Calculated properties

optB88-vdW//rev-vdW-DF2 predicts that cyclo[C(C(C)(CH₃))CCC(CH₂)CHCH]* → cyclo[C(C(C)(CH₃))CCC(CH)CHCH]* + H* on Ru(0001) (remark: not checked against measurements) has a reaction energy (each species adsorbed separately) of 0.46 eV. ωB97M-V//r2SCAN+rVV10 gives the reaction Mo(CO)6 → Mo(CO)5* + CO at a full inhibitor layer of 2,2,6,6-tetramethyl-3,5-heptanedione (enol) (bound by Hthd + OH* → C11H19O2* + H2O; 1.4 per nm²) on OH-terminated amorphous SiO₂ (4.1 OH nm⁻²) (supercell area of 1.45 nm²) (remark: not checked against measurements; one patch of a glass that a learned potential made; the reference layer relaxed to a lower form; the slab has a lower form) a reaction energy (from the separated reactants to the adsorbed products) of 0.40 eV. rev-vdW-DF2 predicts that AlF₃* dissociation to AlF₂* + F* at the (321) surface of molybdenum (remark: this method puts whole depositions too far uphill) has a reaction energy (each species adsorbed separately) of -0.17 eV. optB88-vdW//r2SCAN+rVV10 predicts that the reaction Mo(cht)(CO)3 → Mo(cht)(CO)2* + CO* (Mo(cht)(CO)3 = tricarbonyl(cycloheptatriene)molybdenum) at a full inhibitor layer of acetic acid (bound by AcOH → C2H3O2* + ½ H2; 5.6 per nm²), less one molecule per cell, on bare TiN(100) (1.78 nm² cell) (remark: not checked against measurements) has a reaction energy (from the separated reactants to the adsorbed products) of -0.30 eV. r2SCAN+rVV10//rev-vdW-DF2 predicts that RhH(CO)₄* + O* -> RhH(CO)₃* + CO₂* on Rh (111) (remark: this method puts whole depositions too far uphill; a bond is so stretched that an adsorbate may be little more than its pieces; the slab's lower magnetic state isn't used) has a reaction energy (each species adsorbed separately) of -0.03 eV. optB88-vdW//rev-vdW-DF2 gives the reaction CH* → C* + H* on Si-terminated hexagonal MoSi2(10-11) (remark: not checked against measurements) a reaction energy (each species adsorbed separately) of 0.15 eV. RPBE//rev-vdW-DF2 predicts that the surface reaction Al(C₂H₅)₃(ads) + RuF₅(ads) → Al(C₂H₅)₃F(ads) + RuF₄(ads) on Al-terminated RuAl(100) (remark: this method puts whole depositions too far uphill) has a reaction energy (each species adsorbed separately) of -2.12 eV. optB88-vdW//rev-vdW-DF2 gives C₂H₅* dissociation to C₂H₄* + H* at the (211) surface of iridium (remark: not checked against measurements) a reaction energy (each species adsorbed separately) of -0.67 eV.